formula & symmetry & system & functional & remark & result & observed \\
\hline
Ta2NbW6Al3 & Immm & - & r2SCAN meta-GGA & - & atomic volume 16.0 Å³/atom & - \\
Rb2VF2Cl4 (110) & C2/m & 11.2 Å film & HSE06 hybrid DFT & - & calculated band gap Eg 3.12 eV & - \\
YNi2Sb2 & P4/nmm & (100) surface, 8.7 Å film & MACE-MPA-0 (machine-learned potential) & - & specific surface energy 0.66 J m-2 & - \\
MgBePbGeP4 & I-4 & - & r2SCAN meta-GGA & - & conduction-band effective mass 0.34 m0 & - \\
Ga2Al8P4SbAs5 & C2 & - & B3LYP & doubtful: it includes the strain energy of another functional's geometry & enthalpy of mixing ΔH_mix from the Imm2 end members GaAl4P2As3 and GaAl4P2Sb3 11.01 meV atom⁻¹ & - \\
Ca2Rh4AlSi3 & C222 & In_Si (4-fold site), 1 in 9 & MS-PBEl & - & average DOS within approximately ±0.4 eV of the Fermi level 0.410 states/eV per atom & - \\
Pt3Se4 & R-3m & neutral C_i, 28-atom cell, Se-rich & r²SCAN+rVV10 & - & defect formation energy 4.12 eV & - \\
MgCd6Se3Te4 & R3m & In_Cd (site 5 of 6), 1 in 18 & HSE12s & doubtful & calculated width of the largest electronic gap close to EF 0.456 eV; net spin magnetic moment per cell 0.366 μ_B; largest single-site spin moment (m_max) 0.054 μ_B & - \\
ScPt2Si (110) & Cmcm & 3.4 Å film & DFT (PBEsol) & doubtful & average DOS within approximately ±0.2 eV of the Fermi level 0.443 states/eV per atom & - \\
Hf2PtS5Se & P3m1 & As substituting for Se, 1 in 4 & r²SCAN+D3(BJ) & doubtful: the moment doesn't fit the electron count, so bands are partly filled on this k-mesh & net spin magnetic moment per cell 0.752 μ_B; largest single-site spin moment (m_max) 0.148 μ_B & - \\
Pt4Ag (10-11) & R-3m & 9.5 Å film & r2SCAN meta-GGA & - & WF 5.31 eV & - \\
Sr3Cu2Ge3 & Cmcm & - & r²SCAN+rVV10 & doubtful: it includes the strain energy of another functional's geometry & formation energy -0.51 eV atom⁻¹ & - \\
Zn3In2Se6 & R3 & Sb substituting for Se (site 1 of 4), 1 in 18 & PET-MAD-S 1.6+D3(BJ) (machine-learned potential) & - & substitution energy E_sub 2.23 eV & - \\
TaWMoP3 & Pmm2 & neutral Ta_i, 48-atom cell, from the pure elements & r²SCAN+D3(BJ)+SOC & doubtful: it includes the strain energy of another functional's geometry & defect formation energy 6.52 eV & - \\
PtV2S6 & C2/m & atomically thin sheet, 1 layer & r2SCAN meta-GGA & doubtful: it includes the strain energy of another functional's geometry & formation energy -0.76 eV atom⁻¹ & - \\
ZrSiS4 & P2/m & - & r²SCAN+rVV10 & - & atomic volume 20.7 Å³/atom & - \\
PbTaNbV2O11 & R3m & - & r2SCAN meta-GGA & - & conduction-band effective mass 0.94 m0 & - \\
Zr2NiCu & P2_1/m & - & DFT (PBEsol) & without LO-TO splitting & highest optical phonon frequency at Γ 220 1/cm & - \\
Ti2In5 & P4/mbm & vanadium substituting for titanium, 1 in 8 & HSE06 hybrid DFT & - & substitution energy E_sub 0.72 eV & - \\
Cu2GeS3 (copper germanium sulfide) & Imm2 & - & N12 & doubtful: it includes the strain energy of another functional's geometry & formation energy -0.31 eV atom⁻¹ & Cu2GeS3 (Cc): formation enthalpy -226 kJ/mol (298 K, EMF) \\
RuCo2Rh3Al6 & Pmm2 & - & SCAN & - & average DOS within approximately ±0.4 eV of the Fermi level 0.250 states/eV per atom & - \\
Pd5Zn6 (010) & C2/m & 12.8 Å film & SOGGA & - & WF 4.56 eV & - \\
Ti3Bi & I4/mcm & - & DFT-LDA & - & average DOS within approximately ±0.4 eV of the Fermi level 1.117 states/eV per atom & - \\
In4GaP4As & I-4m2 & neutral V_In (next to 2 As and 2 P), 30-atom cell, from the pure elements & r2SCAN meta-GGA & - & defect formation energy 3.36 eV & - \\
B4PAs2Sb & R3m & (11-20) surface, 6.8 Å film & HSE06 hybrid DFT & - & ionization potential (IP) 5.59 eV & - \\
Zr2Pt2AlBi & Fdd2 & Co_Pt, 1 in 8 & r2SCAN meta-GGA & - & length of lattice vector a 8.961 angstrom; cell parameter along the b axis 8.953 angstrom; c-axis lattice parameter 12.65 angstrom; average nearest-neighbor distance at the 8-coordinate dopant site 2.655 angstrom; volume change per atom -1.467 % & - \\
Mg2CdZn2Se5 & Imm2 & Sb_Se (next to 3 Mg and 1 Zn), 10% Sb & r2SCAN meta-GGA & - & average nearest-neighbor distance at the 4-coordinate dopant site 2.735 angstrom; volume change per atom 2.645 % & - \\
ScTl2BiSe4 & P2/m & neutral Bi_Tl (site 1 of 2), 32-atom cell, from the pure elements & DFT-LDA & doubtful: it includes the strain energy of another functional's geometry & defect formation energy 1.52 eV & - \\
Ru3Ir2 & P-6m2 & Au_Ir (site 1 of 2), 25% Au & DFT-LDA & - & average DOS within approximately ±0.4 eV of the Fermi level 0.921 states/eV per atom & - \\
Ti2V2Mn & I4/mmm & - & DFT (PBEsol) & - & softest optical mode frequency at q = 0 (negative if unstable) 80.49 1/cm & - \\
MgZr3Ti2 (110) & P4/mmm & 6.4 Å film & DFT-LDA & - & WF 3.20 eV & - \\
Ti2Co3Al2 & R3m & (11-20) surface, 5.5 Å film & DFT (PBEsol) & doubtful: the cells may differ in a second way, such as a distortion that only some of them made, so their differences needn't come from the stated change & WF 3.62 eV & - \\